Calculated properties

bare monoclinic HfO2(-111), band of the symmetric C-H stretch of CH3 bonded to Si (the lower in wavenumber of 2 such; one mode per cell) at the reacting site after the step SiMe2(NMe2)2 → SiMe2(NMe2)* + NMe2*, 1.3 nm² cell by rev-vdW-DF2 (remark: not checked against measurements; the product may have lower forms) => IR intensity per cell with the field normal to the surface 11 km/mol
ruthenium metal (space group P6₃/mmc, no. 194), Cu_Ru-H_i pair, 96 atoms in the defect-free supercell by RPBE on rescaled r²SCAN geometries (remark: not checked against measurements) => Eb of the most stable configuration found (Eb > 0 for attraction) 0.050 eV
surface reaction (CH₃)₂NNH₂* → CH₃N(CH₂)NH₂* + H* on the (111) face of iridium at an initial methylcyclopentadienyl (MeCp) coverage of 1.9 nm⁻², simulation cell of 1.61 nm² in the surface plane by harmonic transition-state theory on RPBE//rev-vdW-DF2 (remark: any barrier to entering the layer is left out; may be too fast, as any rise to the separated fragments isn't counted) => log10(reaction probability per collision from the gas) at 300 °C, site blocking by the layer ignored -14.5
(101)-oriented alpha-cristobalite SiO₂ with 4.9 Q3 Si-OH surface sites per nm², band of the Si-O stretch of OH bonded to Si (mixed with the bend of OH bonded to Si; motion of the slab's own bonds; 6 modes per cell) at the reacting site before the step O-H* + SiMe2(NMe2)2 → O-SiMe2(NMe2)* + HNMe2, lateral cell size 1.6 nm² by rev-vdW-DF2 (remark: such values missed their lab check in r2SCAN+rVV10) => intensity-weighted average harmonic wavenumber 895 cm⁻¹
surface-hydroxylated (0001) α-Al₂O₃ (areal density of bridging OH = 15.3 nm⁻²), surface O atom (bonded to 2 Al, and to Al of the adsorbate; accepting an H bond from O; level with the adsorbate-free surface's top heavy atom) beside the adsorbed product of the step O-AlH2(NEtMe2)* + H2O → O-AlH(OH)(NEtMe2)* + H2 (earlier: AlH3(NEtMe2) binds at O-H and loses H as H2), θ = 0.73 nm⁻² by r²SCAN+rVV10 (remark: the product may have lower forms) => minimum O–Al bond length 1.79 Å, longest O–Al bond 1.90 Å, length of the O-Al bond to the adsorbed species 1.86 Å, length of the hydrogen bond accepted from oxygen, measured between H and the acceptor 2.10 Å
polar orthorhombic (Pca21) HfO2 with Sr on 3.12% of the cation sites, compensating vacancies on 1.56% of the O sites and uncompensated vacancies on 3.12% of the O sites, stress-free, one quasi-random Hf31SrO61 cell, uniform polarization reversal with oxygen crossing the cation planes, through Pbcm by DFT (r2SCAN) (remark: the same calculation in r2SCAN+rVV10 missed its lab check; real films switch at far lower fields) => Ec (intrinsic, max. path slope, forward) 18.9 MV/cm, intrinsic switching field from the maximum slope of the energy path, backward 17.9 MV/cm
W(110) with 0.9×10¹⁴ Cl/cm² on its terrace, etch step *WO + *Cl → WOCl(g) (the W is an adatom, and takes Cl from the terrace), lateral cell area of 1.13 nm² by r²SCAN+rVV10 (remark: not checked against measurements; a higher saddle may lie on the way; the saddle may be that of another motion) => Ea 0.23 eV, barrier for the reverse step, starting from the adsorbed products 0.80 eV
gas-phase oxidative addition IrCp(CO) + GeH4 → IrH(GeH3)Cp(CO) by ωB97X-D3(BJ) => entropy of activation at 298 K and 1 bar relative to the separated reactants on the triplet path -136.0 J/(mol K), ΔE_ZPE (triplet TS minus separated reactants) -0.5 kJ/mol
Cu(111) (clean surface), Si atom (bonded to N and 3 C) of intact adsorbed SiMe3(NH2), θ = 1.14 nm⁻² by r²SCAN ΔSCF on r²SCAN+rVV10 geometries (remark: not checked against measurements; the hole is probably overscreened in this small cell) => core-level Si 2p3/2 binding-energy shift (relative to Si bonded to N and 3 C in gaseous SiMe3(NH2), after adding the adsorbate-free surface's work function) -0.01 eV, final-state (screening) part of the Si 2p3/2 shift (relative to Si bonded to N and 3 C in gaseous SiMe3(NH2), after adding the adsorbate-free surface's work function) -1.72 eV
amorphous gallium zinc oxide with an atomic Ga:Zn ratio of 1:5, Zn atom (bonded to 5 O at 1.94 to 2.16 Å), quenched, defect-free, sample ID 7 by r²SCAN with semicore states (remark: such values missed their lab check; a learned potential made the glass) => zinc-67 quadrupolar coupling C_Q 20.2 MHz
AlN(0001) with a 3:4 ratio of adsorbed F to top-layer Al, surface Al atom (bonded to 3 N, and to N of the adsorbate; 1.6 Å below the adsorbate-free surface's top heavy atom; one of 2 alike) beside intact adsorbed Hf(NMe2)4, θ = 1.00 nm⁻² by r²SCAN ΔSCF on r²SCAN+rVV10 geometries (remark: its lab check passed, but had no case like this; the slab has an unscreened polarization field; partly dissociated, with a bond stretched by over 18%; the slab's own field lowers the top's lines by roughly 0.55 eV against the substrate's; its calibration, in a metal, may not carry over; a bond of the surface opens) => BE(Al 2p3/2) relative to E_vac of the surface prior to adsorption (single-line experimental calibration) 80.09 eV
niobium disilicide (space group P6₂22, no. 180), platinum-on-silicon substitution by DFT (r2SCAN) => q_Bader(Pt) -1.32 e, atomic magnetic moment of platinum 0 Bohr magnetons, defect relaxation volume 5.6 Å^3, d_min(Pt-Si) 2.53 Å, d_min(Pt-Nb) 2.71 Å
transition state for gas-phase oxidative addition of CH₃OH to Ir(CH₂CHCH₂)(CO)₂ to give IrH(CH₂CHCH₂)(CH₃O)(CO)₂, singlet reaction channel by ωB97X-D3(BJ) => imaginary frequency magnitude 1301 cm⁻¹, Σq_Hirshfeld (atoms of reactant 1) 0.13 e
amorphous In-Ga oxide (In:Ga = 3:1), O atom (of a hydroxyl; neighbours Ga at 1.99 Å (which has 6 O), In at 2.13 Å (4 O); H at 0.987 Å; 0.99 Å from the defect) at interstitial H (charge -1; as a hydroxyl; nearest metals Ga at 2.7 Å, Ga at 2.7 Å, In at 2.8 Å, In at 2.8 Å and Ga at 3.2 Å) by DFT (r2SCAN) (remark: such values missed their lab check; a learned potential made the glass; metals trap two of the electrons, and in HSE06 such forms are almost never as stable as charge +1; includes a lasting rearrangement of the glass) => ¹⁷O quadrupole coupling C_Q (eQV_zz/h) 5.36 MHz, quadrupolar asymmetry parameter ηQ 0.54
bond cleavage in adsorbed SiCl₃N(CH₃)₂ yielding SiCl₂N(CH₃)₂* + Cl* on the Mo/Si termination of tetragonal MoSi₂(110) by harmonic transition-state theory on RPBE//rev-vdW-DF2 (remark: no saddle was found on the path) => log10 of the backward rate constant in site⁻¹ s⁻¹ at 300 °C and unit coverages 4.9, log10 of the fraction of gas-phase collisions with the surface that lead to reaction at 300 °C -7.1
reaction Pt(CH3)2(cod)(g) + 29 H2O2(g) → Pt(s) + 10 CO2(g) + 38 H2O(g), cod: 1,5-cyclooctadiene by optB88-vdW//rev-vdW-DF2 (remark: this method missed its lab check, putting depositions too far uphill) => electronic contribution to the reaction energy -89.61 eV, ΔrG at 200 °C, pi = 1 bar for every gas -102.01 eV, ΔrG at 300 °C, pi = 1 bar for every gas -104.46 eV, ΔrG at 400 °C, pi = 1 bar for every gas -106.85 eV
monoclinic zirconium oxide, complex of a calcium-on-zirconium substitution and a silicon-on-zirconium substitution, charge -2, atom: Si with 4 O at 1.62 to 1.70 Å, part of the defect by DFT (r2SCAN) => net Bader charge on Si in the ground state 3.16 e
splitting of surface-bound AlH(N(CH₃)₃) into surface-bound AlH and N(CH₃)₃ fragments on the Al-terminated (100) face of NiAl by optB88-vdW//rev-vdW-DF2 (remark: this method puts whole depositions too far uphill) => energy of reaction with all species adsorbed separately -0.13 eV
unmodified gold (111), ordered monolayer of the phosphonic acid C6H7O3P (R-PO(OH)2 → RPO3* + H2, R = phenyl), areal density 3.92 nm⁻², 2-molecule supercell by r²SCAN+rVV10 on rev-vdW-DF2 geometries (remark: not checked against measurements; without the herringbone reconstruction) => average reaction energy per adsorbate (uncoated surface and gas as reference, negative = favourable) 0.79 eV, substrate work function before coating 5.30 eV
a-InGaZnO₄ (low density, 5.53 g/cc), O atom (bonded to 1 In, 1 Ga and 1 Zn; to 1 In, 1 Ga and 2 Zn without the defect; 2.25 Å from the defect) at an O vacancy (charge +2; the missing O was bonded to 1 In, 1 Ga and 2 Zn; nearest metals Zn at 1.5 Å, Ga at 2.3 Å, In at 2.4 Å, Ga at 3.2 Å and Zn at 3.3 Å) by DFT (r2SCAN) (remark: not checked against measurements; a learned potential made the glass; without the cell's charged background, about 0.2 eV higher per unit of positive charge; with the core hole its sign may differ) => initial-state O 1s binding energy relative to the average for oxygen in the defect-free film -0.22 eV, defect-induced initial-state shift in the O 1s binding energy of the same atom 0.22 eV
wurtzite GaN (space group P63mc), Ca on Ga's site next to Sc on Ga's site, charge 0, spin 1/2, about C1 symmetry, nucleus: Ga with 4 N at 1.92 to 1.96 Å, 1.96 Å from the atom with the most spin, the higher in isotropic coupling's size of 2 such by hybrid DFT (HSE06) (remark: the isotropic part lacks core polarization) => isotropic hyperfine parameter a(⁶⁹Ga) -96.0 MHz, axial hyperfine coupling constant b of ⁶⁹Ga (with A∥ = a + 2b) 1.28 MHz
product adduct in the gas-phase ligand-exchange reaction of MoH(O)₂Cl with SiH₄ to give MoH₂(O)₂ and SiH₃Cl, total electron spin 0 by PW6B95-D3(BJ)//ωB97X-D3(BJ) (remark: not checked against measurements) => enthalpy at 298 K with respect to the infinitely separated reactants 30.8 kJ/mol
4H-carborundum, complex of a boron-on-silicon substitution and a vanadium-on-silicon substitution, lowest-energy configuration for each charge state by DFT (r2SCAN) (remark: the pair may not be bound; not checked against measurements) => V_rel (q = -2, EF = VBM) -0.1 Å^3, V_rel (q = -2, EF = CBM) -0.9 Å^3, gradient of formation energy against tensile biaxial strain, (001) plane, charge -2, p-type limit (EF at VBM) 38 meV/%, minimum ∂E_form/∂ε over orientations, uniaxial tension along [100] with lateral relaxation, charge state -2, Fermi level at Ev 15 meV/%, maximum strain derivative of the defect formation energy over orientations, uniaxial tension along [100], charge state -2, Fermi level at the VBM 16 meV/%
cubic indium sesquioxide, iron-on-indium substitution, indium site with S₆ site symmetry, charge +1, 4 unpaired electrons, no scattering by free carriers by PBEsol (partly with r²SCAN force constants) + T-matrix and Boltzmann transport (remark: the same calculation in r2SCAN missed its lab check on dopants that give free carriers; the defect's scattering is probably a little low; leaves out scattering by the defect's spin or reorientation; the change in the bonds probably reaches beyond the atoms calculated) => threshold defect concentration (10% decrease in lattice thermal conductivity κ_lat, 300 K) 7e+19 cm^-3